Simulation summary

Calculations on AgIn₂AsTe₂ in Cc with r2SCAN+rVV10 yield a shear modulus of 17 GPa and a Young's modulus of 46 GPa.
Calculations on C49 HfSi2 in Cmcm with DFT (r2SCAN) yield a shear modulus of 102 GPa and a Young's modulus of 245 GPa.